Crystal & Case & Functional & Quadrupole coupling eQVzz/h of ⁶⁹Ga [MHz] & Net spin on the atom (in its Voronoi cell) [electrons] \\
\hline
α-GaN & Mg at the Ga position adjacent to Mn at the Ga position, charge -1, spin 2, about Cs symmetry, nucleus: Ga with 4 N at 1.92 to 1.95 Å, 3.21 Å from the atom with the most spin, mean of 2 alike & r²SCAN on HSE06 geometries & -4.10 & 0.013 \\